Simulation summary

r2SCAN predicts that trigonal AsGa$_{2}$InSb$_{2}$ in No. 156 (-4.5% biaxial strain in the (10-10) plane, other dimensions held) has a calculated band gap of 0.00 eV.

r²SCAN+SOC predicts that SrLaF5 in C2/c has a volume of 15.1 Å³ per atom.

TM gives AgAlGeSe2S2 in C2 a mean electron mass of 0.60 electron masses.

r2SCAN predicts that tetragonal Ni$_{8}$Ru in No. 139 has a lattice constant a of 7.473 Å, a lattice constant c of 3.543 Å, a density of 9.579 g/cm³ and a mean distance to the nearest neighbour of 2.471 Å.

SCAN+rVV10 predicts that rhombohedral Pb$_{2}$S$_{3}$ in No. 166 has a calculated band gap of 0.00 eV.

HSEsol gives trigonal CdMg$_{5}$S$_{5}$Se in No. 156 a mean electron mass of 0.26 electron masses.

PBEsol predicts that trigonal PdSb$_{2}$Zn in No. 164 has an elastic Debye temperature of 228.9 K.

HSE06 predicts that tetragonal Pd$_{3}$Pt$_{4}$Si in No. 139 has a density of states within about 0.2 eV of the Fermi level of 0.729 states/eV per atom.

r2SCAN predicts that trigonal BaO$_{8}$SSeSr in No. 156 (-0.5% biaxial strain in the (10-10) plane) (remark: without LO-TO splitting) has a top optical phonon of 1161 cm⁻¹.

PET-OMat-S (machine-learned potential) predicts that hexagonal Al$_{3}$La$_{3}$Si$_{2}$Zn in No. 189 has a bulk modulus of 68 GPa.

HSE06 predicts that orthorhombic AuLaOS in No. 67 has a volume of 19.6 Å³ per atom.

HSE06+BSE predicts that tetragonal Al$_{2}$CaSe$_{4}$ in No. 97 has a refractive index at 589 nm with excitons of 2.687.